Computed values

r²SCAN gives monoclinic ZnCu2GeTeS3 in Cm, monoclinic a cV(298 K) of 0.376 J g⁻¹ K⁻¹.

r²SCAN predicts that zircon VGdO4 has a cV(298 K) of 0.410 J g⁻¹ K⁻¹.

r²SCAN predicts that MgZn4Se5 in P3m1 has a cV(298 K) of 0.345 J g⁻¹ K⁻¹.

r2SCAN+rVV10 predicts that monoclinic InCs3S3 in C2/m, monoclinic has a cV(298 K) of 0.274 J g⁻¹ K⁻¹.

r²SCAN gives monoclinic Ti2SrO5 in C2, monoclinic a cV(298 K) of 0.577 J g⁻¹ K⁻¹.

r2SCAN+rVV10 gives hexagonal ZnTe in P6_3mc, hexagonal a cV(298 K) of 0.249 J g⁻¹ K⁻¹.

r2SCAN+rVV10 predicts that tetragonal Pb2KBr5 in I4/mcm, tetragonal has a cV(298 K) of 0.230 J g⁻¹ K⁻¹.

r²SCAN gives matlockite-type SrBrF in P4/nmm a cV(298 K) of 0.379 J g⁻¹ K⁻¹.

r²SCAN gives antifluorite K2O in Fm-3m a cV(298 K) of 0.747 J g⁻¹ K⁻¹.

r²SCAN predicts that edgarbaileyite (Hg6Si2O7) has a cV(298 K) of 0.214 J g⁻¹ K⁻¹.

r2SCAN+U+rVV10 gives trigonal Mn2NiO8 in P-3, trigonal a cV(298 K) of 0.648 J g⁻¹ K⁻¹.

r2SCAN+rVV10 gives orthorhombic InCl2 in Pnna, orthorhombic a cV(298 K) of 0.383 J g⁻¹ K⁻¹.

r2SCAN+rVV10 predicts that tetragonal Ba2HI2F in P-4m2, tetragonal has a cV(298 K) of 0.237 J g⁻¹ K⁻¹.

r2SCAN+rVV10 predicts that trigonal ordered Hg0.5Cd0.5S in P3m1, trigonal has a cV(298 K) of 0.247 J g⁻¹ K⁻¹.

r2SCAN+rVV10 predicts that hexagonal CaCs6S4 in P6_3mc, hexagonal has a cV(298 K) of 0.276 J g⁻¹ K⁻¹.

r2SCAN+rVV10 gives tetragonal ordered Mg0.5Hg0.5Te in P-4m2, tetragonal a cV(298 K) of 0.199 J g⁻¹ K⁻¹.

r2SCAN+rVV10 predicts that C8H10BrNO in P-1 has a cV(298 K) of 0.886 J g⁻¹ K⁻¹.

r2SCAN+U predicts that ZnMnGeO4 in Pnma has a cV(298 K) of 0.528 J g⁻¹ K⁻¹.

r²SCAN predicts that RbBi(SCN)4 in P21212 has a cV(298 K) of 0.492 J g⁻¹ K⁻¹.

r²SCAN gives rhombohedral DyRbO2 in R-3m, rhombohedral a cV(298 K) of 0.312 J g⁻¹ K⁻¹.

r2SCAN+rVV10 predicts that hexagonal C6H6N9Na3O3 in P-62c, hexagonal has a cV(298 K) of 1.14 J g⁻¹ K⁻¹.

r2SCAN+rVV10 gives tetragonal ordered Sr0.8Ca0.2S in I4/mmm, tetragonal a cV(298 K) of 0.426 J g⁻¹ K⁻¹.

r2SCAN+rVV10 predicts that rhombohedral Bi2TeSe2 in R3m, rhombohedral has a cV(298 K) of 0.174 J g⁻¹ K⁻¹.

r²SCAN gives monoclinic Ca4LuO10B3 in Cm, monoclinic a cV(298 K) of 0.583 J g⁻¹ K⁻¹.